Simulation summary

Crystal	Symmetry	Theory	Result
C7H4Ag3O5P	No. 14	r2SCAN+rVV10	electron effective mass along a direction 4° from [100] 0.90 m_0; electron effective mass along the b axis 1.3 m_0; me* (4° from c*) 1.5 m_0
Cs3Tm2YS6	No. 12	r2SCAN+rVV10	electron effective mass along the a axis 0.43 m_0; electron effective mass along the b axis 0.43 m_0; effective mass of electrons along the ab-plane normal 0.55 m_0
KBe2AsH2	No. 63	r²SCAN	electron effective mass along the a axis 0.37 m_0; electron effective mass along the b axis 1.0 m_0; me*[001] 1.0 m_0
Ag2Sc2GeO6	No. 12	r²SCAN	me* (6° from c*) 0.41 m_0; electron effective mass perpendicular to that direction 0.90 m_0
Rb2GeAs2Se6	No. 147	r2SCAN+rVV10	ab-plane effective electron mass 0.69 m_0; me*[001] 1.0 m_0
BiGaTeO6	No. 149	r²SCAN	ab-plane effective electron mass 0.50 m_0; me*[001] 0.70 m_0
C6H14CuO8	No. 14	r2SCAN+rVV10	electron effective mass along a direction 7° from [100] 2.7 m_0; electron effective mass along the b axis 8.4 m_0; me* (7° from c*) 17 m_0
FrBrCl	No. 139	r2SCAN+rVV10	ab-plane effective electron mass 7.4 m_0; me*[001] 0.77 m_0
MgCdS2	No. 33	r²SCAN	me*[001] 0.25 m_0; electron effective mass along the b axis 0.26 m_0; electron effective mass along the a axis 0.27 m_0
LiTaSiO5	C2/c	r²SCAN	me* (4° from [001]) 0.63 m_0; effective electron mass at 4° to the a* axis 1.6 m_0; electron effective mass along the b axis 21 m_0
Rb3U3Ge2O13	No. 190	r2SCAN+U	ab-plane effective electron mass 8.5 m_0; me*[001] 6.5 m_0
LiBiMnCl6	No. 163	r2SCAN+U+rVV10	ab-plane effective electron mass 0.97 m_0